Computed values

We ran r2SCAN+rVV10 on the reaction O-H* + SiMe2Cl2 → O-SiMe2Cl* + HCl (SiMe2Cl2 = dichlorodimethylsilane) on a-SiO2 slab with 4.1 surface OH per nm² (supercell area of 1.45 nm²) (remark: this method missed its lab check on barriers; one patch of a glass that a learned potential made; the adsorbed and transition states count from slightly different forms of the surface; the reference surface relaxed to a lower form; the slab has a lower form) and found that its activation barrier from the adsorbed state is 0.99 eV. We ran rev-vdW-DF2//r2SCAN+rVV10 on the reaction SiH2Cl2(g) → SiH2Cl* + Cl* (dissociative adsorption) at the two atoms of one dimer (bare Si and bare Si) on otherwise H-covered Si(001)-2×1, with one Sn atom in the nearest like top site that isn't bonded to the site (2.36 nm² cell) (remark: r2SCAN+rVV10 missed its lab check on barriers) and found that its activation energy from the adsorbed state is 0.08 eV, its transition-state energy relative to the separated reactants is -0.32 eV, its reverse reaction barrier is 1.92 eV and its energetic span of the reaction path (largest rise from any state to a later one) is 0.08 eV. When the etch step (*Si)SiBr3 → *SiBr + SiBr2(g) (SiBr2 leaving) on Si(111) with one H bonded to every outermost Si atom (cell area 1.15 nm²) is calculated with rev-vdW-DF2//r2SCAN+rVV10 (remark: r2SCAN+rVV10 missed its lab check on barriers), the kinetic barrier is 1.48 eV, the reverse reaction barrier with the products still adsorbed is 0.30 eV and the max_(i<j) (Ej − Ei) along the reaction path, including desorption is 1.51 eV. We ran ωB97M-V//r2SCAN+rVV10 on the ligand transfer F* + HBr → Br* + HF, which hands Br to a top Zr atom (originally bonded to 5 F and 3 O) on F-terminated m-ZrO2(-111) (18.0 F nm⁻²) (cell area 1.33 nm²) (remark: r2SCAN+rVV10 missed its lab check on barriers; no saddle was found; the ligand ends on another atom; the starting site has a lower form; the surface is metastable, as it has a lower form) and found that its activation energy from the adsorbed state is 0.67 eV. We ran r2SCAN+rVV10 on the etch step *PtF2 + *F → PtF3(g) (the Pt is an adatom, and takes F from the terrace) on Pt(111) with 3.7 F per nm² on its terrace (1.07 nm² cell) (remark: not checked against measurements; its electronic state is in doubt) and found that its kinetic barrier is 0.83 eV and its reverse reaction barrier with the products still adsorbed is 1.05 eV. When the reaction C4H12NOSi* + H2O → C4H13NOSi + OH* at a full inhibitor layer of bis(dimethylamino)dimethylsilane (bound by SiMe2(NMe2)2 + H* → SiC4H12N* + C2H7N; 1.8 per nm²) on amorphous Al2O3 with 7.2 OH per nm² (1.11 nm² cell) is calculated with r2SCAN+rVV10 (remark: this method missed its lab check on layers' densities and losses; one patch of a glass that a learned potential made; the slab has a lower form), the activation barrier from the adsorbed state is 1.18 eV, the transition-state energy relative to the separated reactants is 0.30 eV, the energy of the adsorbed products relative to the separated reactants is 0.27 eV, the ΔE_rxn (separated reactants → separated products) is 0.99 eV and the desorption energy E_des of the gas-phase product is 0.72 eV. When the reaction B-N + HF → B-F + H-N of one molecule with one B-N bond in amorphous SiBCN with 8 at.% H (Si28B24N54C8H10 model) (for a representative 1.46 Å bond between the B under attack (bound to 3 N) and the leaving-group N (bound to 1 B and 2 Si, at 81° and 83° to the bond)) is calculated with r2SCAN on r2SCAN+rVV10 geometries (remark: barely checked against measurements; the glass is a bond-switching model; this glass's gap and easiest reactions may be those of defects; probably about 0.2 eV too low, to judge by coupled cluster on molecules; the highest of 2 saddles; next to no barrier is left with zero-point energy; a higher saddle may lie on the way), the ΔE‡ relative to the molecule's lowest minimum beside the bond is 0.03 eV. When the reaction toluidine → toluidine* (which only swaps a proton with the surface; toluidine = p-toluidine) on a-HfO2 slab with 6.7 surface OH per nm² (supercell area of 1.19 nm²) is calculated with optB88-vdW//r2SCAN+rVV10 (remark: r2SCAN+rVV10 missed its lab check on barriers; one patch of a glass that a learned potential made; the step only swaps a proton, and leaves the molecule whole), the activation barrier from the adsorbed state is 1.21 eV and the transition-state energy relative to the separated reactants is -0.36 eV. We ran HSE06-D3(BJ)//r2SCAN+rVV10 with a ωB97M-V cluster correction on the etch step (*N)2(*NH)SiCl + HF(g) → (*N)2SiClF···*NH2 (HF adding across the Si-N back bond (to *NH)) on β-Si3N4(0001) with 6.0 × 10¹⁴ NH2/cm² and 6.0 × 10¹⁴ NH/cm² (in-plane cell area of 1.50 nm²) (remark: r2SCAN+rVV10 missed its lab check on barriers) and found that its activation energy from the adsorbed state is 1.65 eV, its transition-state energy relative to the separated reactants is 0.94 eV and its activation energy of the reverse reaction is 0.63 eV. We ran HSE06-D3(BJ)//r2SCAN+rVV10 on the reaction O-H* + Sn(NMe2)4 → O-Sn(NMe2)3* + HNMe2 (first ligand exchange) on hydroxylated bixbyite In2O3(111), with 3.4 bridging OH per nm² (1.78 nm² cell) (remark: r2SCAN+rVV10 missed its lab check on barriers; a barrierless path may exist) and found that its activation energy from the adsorbed state is 0.21 eV, its transition-state energy relative to the separated reactants is -1.74 eV, its reverse activation barrier measured from the adsorbed final state is 0.68 eV and its ΔE‡_overall, largest rise from any state to a subsequent one, desorption step included is 0.32 eV. We ran HSE06-D3(BJ)//r2SCAN+rVV10 on the etch step (*Ge)GeHCl2 + HF(g) → *GeH + GeHCl2F(g) (HF breaking the last Ge-Ge back bond) on hydrogen-terminated germanium (111) with one Ge-H bond per top-layer atom (in-plane cell area of 1.25 nm²) (remark: r2SCAN+rVV10 missed its lab check on barriers) and found that its activation energy from the adsorbed state is 2.22 eV, its transition-state energy relative to the separated reactants is 1.98 eV and its E(TS) − E(adsorbed products) is 1.81 eV. When the reaction Si2H6(g) → SiH3* + SiH3* (dissociative adsorption; SiH3 goes to the Ge atom and SiH3 to the Si atom) at two bonded surface atoms (bare Si and bare Ge) on otherwise H-covered Si(110) (1.25 nm² cell) is calculated with rev-vdW-DF2//r2SCAN+rVV10 (remark: r2SCAN+rVV10 missed its lab check on barriers), the activation energy from the adsorbed state is 0.58 eV, the transition-state energy relative to the separated reactants is 0.15 eV, the reverse reaction barrier is 2.13 eV and the energetic span of the reaction path (largest rise from any state to a later one) is 0.58 eV. We ran r2SCAN+rVV10 on the reaction Ru(C6H6)(chd) → Ru(chd)* + C6H6* (Ru(C6H6)(chd) = (benzene)(1,3-cyclohexadiene)ruthenium) at a full inhibitor layer of acetylacetone (enol) (bound by Hacac → C5H7O2* + ½ H2; 3.4 per nm²), less one molecule per cell, on bare TiN(100) (1.78 nm² cell) (remark: not checked against measurements; from a constrained structure, not a true saddle; its electronic state is in doubt) and found that its activation barrier from the adsorbed state is 1.44 eV. We ran r2SCAN+rVV10 on the reaction MoCl5 → MoCl4* + Cl* at a full inhibitor layer of acetic acid (bound by AcOH → C2H3O2* + ½ H2; 7.4 per nm²) on bare (110) face of tungsten (supercell area of 1.48 nm²) (remark: not checked against measurements; from a constrained structure, not a true saddle; the adsorbed precursor is ionized, so this holds only at about one per cell; the inhibitors move aside, over an unknown barrier) and found that its activation barrier from the adsorbed state is 3.85 eV. We ran rev-vdW-DF2//r2SCAN+rVV10 on the reaction NH3(g) + H* → NH2* + H2(g) (exchange with a surface group; the molecule's H atom bonds to the surface group's H atom, and the rest of the molecule stays on the surface) at a surface Ga atom on H-precovered GaN(0001) (0.75 ML H coverage, 1.05 nm² surface cell) (remark: not checked against measurements) and found that its activation energy from the adsorbed state is 1.59 eV, its transition-state energy relative to the separated reactants is -0.19 eV and its reverse activation barrier measured from the adsorbed final state is 0.39 eV. When the reaction C5H9O2* → C4H9* + CO2 at a full inhibitor layer of pivalic acid (bound by tBuCOOH → C5H9O2* + ½ H2; 3.8 per nm²) on bare (0001) face of ruthenium (supercell area of 1.57 nm²) is calculated with optB88-vdW//r2SCAN+rVV10 (remark: r2SCAN+rVV10 missed its lab check on layers' densities and losses; a higher saddle may lie on the way; other bonds change too), the energy barrier to reaction is 1.73 eV.